Computed values

PdFeCl₄ (I4̄, #82), chromium substitutional on iron, 1/4 substitution by DFT-PBEsol (remark: doubtful: the moment doesn't fit the electron count, so bands are partly filled on this k-mesh) => net spin magnetic moment per cell 14.94 μ_B, highest spin moment of any atom 3.394 μ_B
diplatinum silicide (I4/mmm, #139), calcium substitutional on platinum, 1/16 substitution by DFT-PBEsol => N(E) within ~0.4 eV of EF 0.423 states/eV per atom